Calculated properties

crystal & space group & case & observed & method & remark & result \\
\hline
YSc2In2N5 & Cmmm & - & - & PBE & - & effective mass of electrons 0.12 m₀ \\
orthorhombic CaPbZrTiO$_6$ & Pmm2 & - & - & PBEsol & without LO-TO splitting & highest optical phonon frequency at Γ 790 cm⁻¹ \\
orthorhombic Zr$_2$MnGeSi$_3$ & Cmcm & - & - & PBE & - & unit cell dimension a 3.710 Å; lattice parameter b 33.67 Å; lattice parameter c 3.693 Å \\
trigonal SiC & P3m1 & uniaxial strain ε = +3% along [0001] & unstrained SiC (α, P63mc): hole mass = 1 m_e (weighted average) & RPBE & - & m$_h$* (harmonic average over directions) 0.606 m₀ \\